Relaxed structures from a DFT study of these cases:
- an O vacancy with added N near the interface of amorphous SiO2 on β-Ga2O3(-201)
- an O vacancy near the interface of amorphous SiO2 on β-Ga2O3(-201)

They can include metastable forms and reference structures, such as a clean host or a free molecule. Learned potentials proposed many of the starting structures, and made any amorphous part.

A periodic cell (Ga60NO155Si33, charge +1), relaxed in r2SCAN:
249
Lattice="10.5862 0 0 0.3246 10.5813 0 0 0 27.0751" pbc="T T T"
Ga 4.105 6.842 0.313
Ga 8.004 0.601 0.374
Ga 10.276 2.894 0.645
Ga 1.769 4.769 0.694
O 9.792 1.112 0.846
O 3.521 5.173 0.865
O 5.83 7.184 0.909
O 8.061 9.403 0.904
O 1.435 3.037 1.137
O 8.979 6.542 1.057
O 2.076 0.332 1.229
Ga 6.386 8.849 1.32
O 10.774 8.886 1.273
O 6.953 1.649 1.415
O 3.045 8.006 1.398
O 4.124 2.389 1.488
O 6.303 4.487 1.468
O 5.144 10.12 1.528
O 9.085 3.863 1.585
O 0.849 5.979 1.706
Ga 4.568 4.098 2.225
Ga 0.164 0.085 2.284
Ga 5.329 1.222 2.34
Ga 7.453 3.245 2.307
Ga 6.593 6.116 2.334
Ga 9.045 8.466 2.276
Ga 2.485 2.102 2.417
Ga 1.485 7.556 2.436
Ga 3.533 9.617 2.421
Ga 9.706 5.466 2.537
O 7.211 8.007 2.985
O 0.801 1.526 3.33
O 1.717 9.322 3.345
O 9.538 10.058 3.274
O 2.994 3.68 3.427
O 5.092 5.688 3.405
O 10.057 7.295 3.425
O 3.495 0.75 3.469
O 5.793 2.883 3.462
O 7.969 5.326 3.451
O 6.372 0.115 3.647
O 8.536 2.287 3.669
O 4.54 8.557 3.698
O 0.135 4.392 3.753
O 2.322 6.554 3.811
Ga 8.045 0.608 4.174
Ga 10.236 2.688 4.198
Ga 1.851 4.831 4.234
Ga 4.052 6.885 4.267
Ga 6.206 9.055 4.258
Ga 1.559 9.431 5.236
Ga 3.426 0.947 5.305
Ga 5.605 3.09 5.264
Ga 7.789 5.235 5.286
Ga 9.965 7.329 5.286
O 5.101 1.424 5.893
O 7.289 3.573 5.876
O 9.471 5.669 5.908
O 1.044 7.788 5.893
O 3.226 9.856 5.878
O 0.072 0.042 6.037
O 6.607 6.434 6.022
O 8.782 8.521 6.032
O 7.905 0.716 6.055
O 2.271 2.134 6.12
O 10.101 2.817 6.077
O 4.453 4.264 6.096
O 1.687 4.934 6.105
O 3.861 7.046 6.12
O 6.05 9.18 6.09
Ga 6.132 0.368 7.11
Ga 0.694 1.565 7.096
Ga 8.317 2.47 7.056
Ga 2.898 3.689 7.108
Ga 10.515 4.562 7.092
Ga 5.076 5.806 7.087
Ga 2.095 6.684 7.101
Ga 7.242 7.932 7.092
Ga 4.254 8.809 7.112
Ga 9.433 10.05 7.069
O 9.49 1.228 8.095
O 1.109 3.338 8.142
O 3.282 5.426 8.126
O 5.479 7.566 8.078
O 7.666 9.681 8.085
O 4.88 10.365 8.122
O 6.789 1.897 8.153
O 8.972 3.96 8.179
O 0.555 6.082 8.17
O 2.716 8.206 8.161
O 6.11 4.764 8.334
O 8.275 6.847 8.327
O 1.678 0.496 8.383
O 3.913 2.641 8.401
O 10.475 8.985 8.355
Ga 3.374 0.964 8.9
Ga 5.616 3.089 8.932
Ga 7.802 5.166 8.914
Ga 9.969 7.299 8.863
Ga 1.58 9.39 8.974
Ga 9.234 1.427 9.928
Ga 5.279 7.695 9.91
Ga 7.532 9.792 9.94
Ga 0.903 3.537 9.982
Ga 3.096 5.546 9.966
O 6.975 8.115 10.434
O 9.226 10.283 10.448
O 0.33 1.882 10.508
O 4.766 6.041 10.499
O 2.597 3.893 10.617
O 4.15 8.963 10.585
O 6.08 0.433 10.691
O 9.826 7.401 10.735
O 3.09 1.061 10.784
O 5.538 3.288 10.786
O 7.649 5.253 10.787
O 1.996 6.81 10.772
O 10.323 4.636 10.941
O 1.492 9.539 10.916
O 8.192 2.45 11.078
Ga 7.951 7.059 11.644
Ga 4.821 10.541 11.641
Ga 1.335 0.859 11.684
Ga 5.716 4.94 11.749
Ga 0.455 6.223 11.738
Ga 10.182 9.198 11.716
Ga 2.846 8.283 11.759
Ga 6.526 1.927 11.92
Ga 3.586 2.804 11.97
Ga 8.74 4.091 11.956
O 8.518 8.738 12.503
O 10.445 0.195 12.705
O 4.845 1.597 12.654
O 6.361 6.41 12.662
O 4.206 4.38 12.839
O 1.945 2.246 12.875
O 0.643 7.885 12.882
O 1.384 5.121 13.005
O 8.975 5.989 12.967
O 3.589 7.168 13.04
N 5.391 9.249 13.097
O 7 3.688 13.152
O 3.936 9.767 13.152
O 7.465 0.762 13.32
O 9.682 3.01 13.319
Ga 9.198 1.248 13.483
Ga 7.218 9.571 13.542
Ga 3.06 5.571 13.616
Ga 0.832 3.489 13.691
Ga 5.348 7.506 13.774
Si 8.36 6.612 14.424
Si 0.501 7.888 14.514
O 7.281 7.85 14.511
Si 6.966 3.896 14.803
O 0.878 9.394 14.962
O 1.565 6.826 15.091
O 9.683 7.317 15.088
O 7.777 5.27 15.162
O 0.711 4.117 15.414
O 9.318 0.561 15.473
O 7.63 2.565 15.498
O 5.477 3.994 15.467
O 4.777 7.136 15.461
O 3.085 5.122 15.612
Si 1.439 5.438 15.941
Si 0.523 10.487 16.085
O 1.185 1.169 16.278
Si 8.086 1.3 16.378
O 3.251 2.791 16.417
Si 4.167 4.113 16.39
O 6.909 0.292 16.829
Si 4.827 8.01 16.776
O 3.896 9.368 16.811
O 6.366 8.456 17.122
Si 2.14 2.028 17.309
O 0.883 5.841 17.37
O 0.407 9.642 17.432
O 8.916 1.712 17.68
O 4.447 4.609 17.905
O 4.221 7.179 18.048
Si 6.757 9.762 17.978
O 3.04 1.066 18.213
O 8.069 4.117 18.17
O 1.3 2.966 18.33
Si 3.806 10.113 18.265
O 9.104 6.408 18.702
Si 4.839 5.916 18.828
O 6.443 6.11 18.803
Si 10.722 6.253 18.751
O 5.369 10.134 18.784
Si 8.44 2.707 18.86
Si 0.957 9.228 18.916
O 7.995 9.509 18.997
Si 7.865 5.439 19.098
O 2.548 9.461 19.086
O 0.723 7.666 19.204
O 7.073 2.144 19.529
Si 0.612 3.452 19.736
O 9.71 2.815 19.84
O 0.514 5.066 19.764
O 10.534 10.09 19.852
O 4.276 5.87 20.339
Si 8.984 9.77 20.273
O 7.868 4.94 20.633
Si 6.916 1.526 21.037
O 8.071 0.417 21.114
O 1.393 3.049 21.062
O 5.457 0.868 21.245
O 9.09 8.523 21.3
O 3.289 10.272 21.711
Si 7.275 4.328 22.021
Si 4.371 5.575 21.953
O 7.301 2.709 22.06
Si 4.116 0.802 22.153
O 3.529 2.287 22.177
O 5.713 4.703 22.169
Si 2.323 3.326 22.353
O 3.009 4.787 22.357
O 0.871 8.775 22.533
Si 9.811 8.635 22.763
Si 2.149 9.764 22.819
O 4.504 6.867 22.924
O 8.249 4.896 23.166
O 1.179 0.572 23.304
O 9.262 9.985 23.493
O 9.307 7.322 23.568
O 4.554 0.487 23.675
O 1.451 3.084 23.722
O 3.058 9.177 24.016
Si 8.256 6.199 24.129
O 6.719 6.621 24.255
Si 0.906 1.709 24.396
Si 5.21 7.167 24.389
Si 4.397 9.881 24.642
O 9.911 1.59 24.734
O 5.519 8.748 24.664
Si 8.986 0.228 24.884
O 8.713 5.781 25.605
O 4.269 6.66 25.587
O 7.668 0.707 25.658
O 1.651 1.42 25.823
O 9.929 9.692 25.907
O 4.076 10.475 26.116
O 0.234 7.221 26.307
O 1.808 9.364 26.337
Si 2.256 0.164 26.669
O 10.718 4.63 26.715
Si 0.373 8.773 26.693
Si 9.786 6.034 26.762

A periodic cell (Ga60NO155Si33, charge +2, net moment 1 μB), relaxed in r2SCAN:
249
Lattice="10.5862 0 0 0.3246 10.5813 0 0 0 27.0751" pbc="T T T"
Ga 7.996 0.605 0.349
Ga 4.101 6.831 0.296
Ga 10.269 2.905 0.616
Ga 1.761 4.778 0.681
O 9.777 1.126 0.839
O 3.509 5.18 0.891
O 5.82 7.185 0.907
O 8.056 9.411 0.9
O 8.978 6.554 1.053
O 2.065 0.348 1.221
O 1.417 3.055 1.151
Ga 6.38 8.853 1.285
O 10.769 8.896 1.266
O 6.953 1.649 1.41
O 3.045 8.01 1.385
O 4.115 2.398 1.479
O 6.295 4.497 1.468
O 5.14 10.125 1.511
O 9.087 3.865 1.587
O 0.849 5.98 1.715
Ga 4.559 4.104 2.218
Ga 0.154 0.099 2.262
Ga 5.323 1.227 2.314
Ga 7.447 3.251 2.283
Ga 6.585 6.128 2.33
Ga 9.038 8.474 2.264
Ga 2.476 2.11 2.404
Ga 1.481 7.57 2.412
Ga 3.525 9.625 2.389
Ga 9.7 5.477 2.522
O 7.2 8.021 2.98
O 0.793 1.53 3.331
O 1.714 9.333 3.329
O 9.531 10.07 3.267
O 2.991 3.682 3.435
O 7.965 5.346 3.447
O 5.093 5.696 3.418
O 10.049 7.31 3.422
O 3.489 0.756 3.455
O 5.785 2.889 3.45
O 6.348 0.137 3.655
O 8.513 2.311 3.677
O 4.519 8.581 3.703
O 10.702 4.419 3.767
O 2.308 6.582 3.816
Ga 8.031 0.622 4.146
Ga 10.223 2.706 4.163
Ga 1.843 4.85 4.201
Ga 4.043 6.902 4.25
Ga 6.194 9.067 4.24
Ga 5.601 3.102 5.241
Ga 1.561 9.443 5.204
Ga 3.431 0.954 5.279
Ga 7.782 5.254 5.272
Ga 9.964 7.341 5.273
O 5.088 1.449 5.915
O 7.273 3.599 5.887
O 9.453 5.694 5.927
O 1.035 7.817 5.906
O 3.212 9.881 5.894
O 0.067 0.05 6.012
O 7.89 0.731 6.044
O 6.608 6.453 6.032
O 8.773 8.528 6.035
O 2.283 2.142 6.112
O 10.095 2.838 6.059
O 4.46 4.278 6.085
O 1.688 4.953 6.087
O 3.864 7.068 6.119
O 6.04 9.198 6.088
Ga 0.688 1.581 7.038
Ga 8.312 2.485 7.026
Ga 9.425 10.061 7.029
Ga 6.129 0.381 7.099
Ga 2.902 3.707 7.069
Ga 10.518 4.576 7.066
Ga 5.08 5.82 7.067
Ga 2.097 6.698 7.078
Ga 7.236 7.95 7.089
Ga 4.259 8.823 7.097
O 9.487 1.237 8.052
O 1.116 3.358 8.118
O 3.292 5.433 8.099
O 5.478 7.599 8.098
O 7.65 9.705 8.091
O 6.808 1.9 8.188
O 8.973 3.957 8.195
O 0.558 6.093 8.154
O 2.732 8.215 8.183
O 4.877 10.376 8.153
O 6.104 4.794 8.336
O 10.444 9.006 8.349
O 1.644 0.525 8.353
O 3.914 2.675 8.41
O 8.256 6.878 8.356
Ga 3.341 0.998 8.835
Ga 9.97 7.304 8.842
Ga 5.626 3.113 8.921
Ga 7.803 5.182 8.901
Ga 1.558 9.41 8.906
Ga 9.234 1.437 9.854
Ga 0.898 3.563 9.943
Ga 3.135 5.509 9.921
Ga 5.296 7.736 9.923
Ga 7.519 9.842 9.934
O 0.312 1.912 10.473
O 4.758 6.086 10.506
O 6.971 8.186 10.501
O 9.211 10.319 10.458
O 2.606 3.882 10.604
O 3.016 1.025 10.736
O 1.986 6.733 10.713
O 9.849 7.403 10.721
O 6.081 0.453 10.784
O 5.657 3.36 10.774
O 7.668 5.284 10.791
O 4.21 8.972 10.768
O 10.327 4.65 10.908
O 1.499 9.496 10.864
O 8.3 2.357 11.245
Ga 4.436 0.125 11.566
Ga 1.323 0.901 11.643
Ga 7.992 7.091 11.641
Ga 2.77 8.152 11.642
Ga 0.462 6.194 11.738
Ga 10.249 9.191 11.661
Ga 5.717 5 11.762
Ga 6.467 2.025 11.981
Ga 8.759 4.182 11.976
Ga 3.483 2.987 12.084
O 8.651 8.715 12.528
O 10.451 0.229 12.637
O 4.74 1.747 12.609
O 6.368 6.491 12.642
O 0.728 7.86 12.85
Ga 9.117 1.418 12.943
O 1.902 2.28 12.88
O 4.183 4.544 12.866
O 1.43 5.128 12.999
O 8.998 5.976 12.955
O 3.61 7.338 13.082
O 6.973 3.686 13.169
O 4.454 9.904 13.248
O 7.459 0.791 13.302
O 9.682 3.116 13.311
N 5.552 9.302 13.632
Ga 7.46 9.563 13.611
Ga 0.823 3.532 13.75
Ga 3.037 5.744 13.726
Ga 5.44 7.45 13.919
Si 8.441 6.552 14.458
O 7.394 7.808 14.544
Si 0.579 7.871 14.494
Si 6.977 3.836 14.845
O 0.911 9.377 14.925
O 1.665 6.8 15.062
O 9.795 7.224 15.072
O 7.809 5.218 15.155
O 0.676 4.163 15.449
O 7.639 2.505 15.502
O 5.48 3.95 15.489
O 4.795 6.983 15.527
O 9.242 0.354 15.561
O 3.083 5.076 15.672
Si 1.458 5.442 15.997
Si 0.473 10.424 16.091
O 1.116 1.137 16.264
Si 8.086 1.213 16.377
O 3.233 2.723 16.385
Si 4.164 4.037 16.42
O 6.847 0.264 16.828
Si 4.816 7.915 16.826
O 3.867 9.257 16.819
O 6.349 8.398 17.12
Si 2.107 1.967 17.282
O 0.885 5.924 17.384
O 0.49 9.518 17.412
O 8.893 1.662 17.684
O 4.444 4.512 17.939
Si 6.732 9.722 17.97
O 4.202 7.084 18.081
O 3.002 0.986 18.163
O 8.114 4.097 18.171
O 1.308 2.937 18.306
Si 3.781 10.04 18.264
O 9.095 6.395 18.728
O 6.438 6.043 18.794
Si 10.712 6.244 18.793
O 5.341 10.07 18.777
Si 8.449 2.674 18.856
Si 4.839 5.825 18.858
Si 0.961 9.18 18.937
O 7.979 9.472 18.976
Si 7.871 5.402 19.112
O 2.553 9.4 19.127
O 0.711 7.636 19.302
O 7.068 2.154 19.528
Si 0.624 3.404 19.724
O 0.513 5.017 19.746
O 9.726 2.762 19.836
O 10.512 10.082 19.808
Si 8.968 9.749 20.249
O 4.285 5.8 20.365
O 7.856 4.906 20.646
Si 6.899 1.516 21.025
O 1.437 3.011 21.035
O 8.037 0.388 21.089
O 5.421 0.89 21.206
O 9.088 8.509 21.283
O 3.266 10.279 21.716
Si 7.271 4.295 22.04
Si 4.369 5.539 21.985
O 7.3 2.676 22.07
Si 4.115 0.784 22.158
O 5.711 4.67 22.214
O 3.518 2.262 22.279
Si 2.31 3.307 22.365
O 2.997 4.767 22.383
O 0.86 8.773 22.529
Si 9.801 8.623 22.747
Si 2.139 9.758 22.825
O 4.498 6.848 22.936
O 8.248 4.873 23.178
O 1.167 0.553 23.342
O 9.238 9.967 23.48
O 4.622 0.4 23.641
O 9.305 7.308 23.555
O 1.386 3.088 23.703
O 3.056 9.16 24.012
Si 8.251 6.191 24.118
O 6.718 6.623 24.244
Si 0.859 1.716 24.392
Si 5.199 7.132 24.405
Si 4.392 9.862 24.646
O 9.863 1.589 24.717
O 5.478 8.701 24.773
Si 8.952 0.219 24.862
O 7.633 0.689 25.643
O 8.702 5.789 25.605
O 4.261 6.571 25.587
O 1.585 1.46 25.841
O 9.907 9.7 25.903
O 4.045 10.535 26.085
O 0.234 7.231 26.307
O 1.795 9.388 26.329
Si 2.228 0.199 26.651
O 10.712 4.642 26.711
Si 9.778 6.048 26.749
Si 0.363 8.787 26.679

A periodic cell (Ga60NO155Si33, charge +3), relaxed in r2SCAN:
249
Lattice="10.5862 0 0 0.3246 10.5813 0 0 0 27.0751" pbc="T T T"
Ga 7.997 0.619 0.339
Ga 4.106 6.84 0.284
Ga 10.275 2.919 0.603
Ga 1.762 4.798 0.669
O 9.777 1.143 0.832
O 3.509 5.2 0.902
O 5.823 7.201 0.899
O 8.06 9.429 0.906
O 8.967 6.55 1.044
O 1.424 3.073 1.139
O 2.062 0.36 1.202
Ga 6.383 8.869 1.269
O 10.765 8.901 1.265
O 6.965 1.664 1.414
O 3.056 8.025 1.378
O 4.123 2.422 1.474
O 6.303 4.519 1.47
O 5.148 10.145 1.499
O 9.105 3.87 1.604
O 0.861 5.993 1.723
Ga 0.161 0.121 2.246
Ga 4.564 4.127 2.215
Ga 5.328 1.247 2.299
Ga 7.453 3.269 2.276
Ga 6.594 6.151 2.325
Ga 9.04 8.503 2.272
Ga 2.481 2.133 2.388
Ga 1.489 7.592 2.397
Ga 3.531 9.644 2.365
Ga 9.706 5.499 2.512
O 7.201 8.044 2.982
O 0.797 1.555 3.322
O 1.723 9.357 3.318
O 9.539 10.098 3.267
O 3.493 0.777 3.438
O 5.79 2.91 3.448
O 2.995 3.701 3.436
O 5.106 5.723 3.425
O 10.055 7.334 3.421
O 7.975 5.378 3.451
O 6.344 0.166 3.663
O 8.507 2.345 3.692
O 4.518 8.617 3.711
O 10.703 4.458 3.78
O 2.314 6.622 3.826
Ga 8.033 0.649 4.131
Ga 10.226 2.739 4.134
Ga 1.851 4.886 4.18
Ga 4.054 6.932 4.247
Ga 6.198 9.092 4.236
Ga 5.618 3.128 5.234
Ga 1.588 9.467 5.186
Ga 3.455 0.975 5.253
Ga 7.801 5.284 5.269
Ga 9.989 7.364 5.268
O 5.099 1.479 5.924
O 7.28 3.637 5.9
O 9.464 5.729 5.947
O 1.053 7.855 5.921
O 3.227 9.916 5.908
O 0.078 0.069 5.989
O 7.898 0.757 6.04
O 10.109 2.874 6.046
O 8.794 8.542 6.043
O 2.317 2.158 6.118
O 4.485 4.317 6.074
O 1.71 4.995 6.08
O 6.636 6.467 6.078
O 3.9 7.107 6.13
O 6.061 9.22 6.097
Ga 0.691 1.611 6.985
Ga 8.323 2.518 7.011
Ga 2.924 3.753 7.034
Ga 9.444 10.083 7.003
Ga 6.155 0.412 7.093
Ga 10.542 4.611 7.06
Ga 5.103 5.837 7.078
Ga 2.124 6.737 7.077
Ga 7.264 7.975 7.099
Ga 4.292 8.848 7.097
O 9.504 1.264 8.024
O 1.151 3.397 8.098
O 3.332 5.481 8.091
O 5.517 7.649 8.148
O 7.688 9.737 8.091
O 6.826 1.937 8.194
O 8.997 3.977 8.21
O 0.587 6.128 8.165
O 2.769 8.257 8.201
O 4.893 10.411 8.168
O 1.614 0.565 8.326
O 3.934 2.739 8.387
O 6.103 4.812 8.396
O 8.269 6.909 8.401
O 10.445 9.038 8.368
Ga 3.319 1.064 8.693
Ga 7.818 5.2 8.904
Ga 9.991 7.327 8.859
Ga 1.568 9.443 8.876
Ga 5.638 3.12 8.964
Ga 9.284 1.514 9.807
Ga 0.98 3.62 9.912
Ga 3.225 5.561 9.907
Ga 7.636 9.9 9.921
Ga 5.423 7.771 9.974
O 0.346 1.992 10.477
O 9.298 10.402 10.502
O 3.05 1.079 10.615
O 2.672 3.95 10.601
O 4.822 6.148 10.554
O 7.077 8.278 10.569
O 6.185 0.556 10.689
O 2.07 6.798 10.675
O 7.669 5.295 10.812
O 9.894 7.456 10.758
O 5.554 3.341 10.864
O 10.412 4.731 10.868
O 1.578 9.537 10.857
O 4.371 9.014 10.966
O 8.33 2.444 11.184
Ga 4.512 0.192 11.307
Ga 1.406 0.979 11.605
Ga 2.795 8.201 11.641
Ga 0.583 6.233 11.71
Ga 8.083 7.178 11.717
Ga 10.337 9.251 11.687
Ga 5.798 5.048 11.804
Ga 8.858 4.242 11.902
Ga 3.616 3.038 12.045
Ga 6.512 2.002 12.05
O 10.564 0.3 12.639
O 4.722 1.551 12.601
O 6.42 6.614 12.626
O 8.814 8.764 12.675
Ga 9.208 1.507 12.766
O 2.009 2.35 12.825
O 0.821 7.855 12.848
O 4.259 4.602 12.908
O 1.562 5.22 13
O 8.994 5.949 12.966
O 3.685 7.511 13.107
O 7.601 0.816 13.225
O 9.767 3.187 13.227
O 6.902 3.63 13.2
Ga 0.918 3.607 13.682
Ga 3.175 5.866 13.807
Ga 5.552 7.647 13.866
Ga 7.976 9.639 14.046
N 5.952 9.604 14.136
Si 8.473 6.435 14.503
Si 0.606 7.799 14.484
O 5.191 10.449 14.485
O 7.505 7.744 14.629
Si 6.917 3.752 14.871
O 0.772 9.337 14.901
O 1.759 6.825 15.099
O 9.878 7.05 15.075
O 7.789 5.113 15.168
O 0.694 4.188 15.391
O 4.788 7.013 15.381
O 7.564 2.394 15.505
O 5.428 3.839 15.54
O 8.942 0.056 15.572
O 3.106 5.05 15.725
Si 1.48 5.435 16.001
Si 10.884 10.316 16.097
O 0.855 1.093 16.22
O 3.083 2.634 16.307
Si 7.911 1.112 16.42
Si 4.084 3.9 16.44
Si 4.726 7.807 16.784
O 3.731 9.111 16.813
O 6.647 0.237 16.913
O 6.232 8.343 17.126
Si 1.939 1.887 17.203
O 0.871 5.896 17.379
O 0.375 9.408 17.402
O 8.842 1.518 17.651
O 2.814 0.849 18.031
O 4.35 4.305 17.983
O 4.12 6.87 17.953
Si 6.568 9.649 18.031
O 8.115 3.969 18.134
Si 3.618 9.925 18.241
O 1.214 2.876 18.255
O 9.007 6.309 18.62
O 6.368 5.877 18.687
Si 8.426 2.551 18.837
Si 4.772 5.67 18.818
Si 10.621 6.167 18.757
O 5.157 9.97 18.799
Si 0.821 9.092 18.948
Si 7.816 5.289 19.044
O 7.817 9.399 19.025
O 2.414 9.301 19.133
O 0.57 7.555 19.325
O 7.035 2.055 19.496
Si 0.562 3.324 19.698
O 0.385 4.929 19.704
O 9.693 2.619 19.824
O 10.369 10.018 19.778
O 4.249 5.761 20.331
Si 8.844 9.678 20.277
O 7.809 4.843 20.591
Si 6.831 1.473 21.015
O 1.418 2.97 20.988
O 7.94 0.32 21.124
O 5.341 0.875 21.154
O 9.009 8.445 21.305
O 3.201 10.254 21.687
O 7.248 2.644 22.035
Si 7.229 4.263 22.006
Si 4.328 5.508 21.96
Si 4.054 0.753 22.131
O 5.672 4.641 22.178
O 3.468 2.232 22.282
Si 2.264 3.28 22.338
O 2.951 4.74 22.345
O 0.808 8.748 22.506
Si 9.754 8.583 22.756
Si 2.088 9.729 22.81
O 4.462 6.811 22.918
O 8.211 4.851 23.136
O 1.122 0.524 23.335
O 9.196 9.93 23.486
O 4.593 0.352 23.596
O 9.278 7.269 23.571
O 1.325 3.069 23.664
O 3.016 9.13 23.989
Si 8.215 6.149 24.107
O 6.683 6.581 24.236
Si 0.815 1.699 24.37
Si 5.165 7.1 24.387
Si 4.356 9.831 24.617
O 9.818 1.577 24.693
O 5.441 8.67 24.75
Si 8.914 0.206 24.854
O 7.599 0.68 25.641
O 8.673 5.741 25.594
O 4.233 6.548 25.579
O 1.548 1.455 25.821
O 9.886 9.712 25.911
O 4.017 10.525 26.05
O 10.782 7.235 26.292
O 1.775 9.381 26.323
Si 2.206 0.198 26.627
O 10.707 4.652 26.709
Si 9.749 6.042 26.73
Si 0.34 8.787 26.673
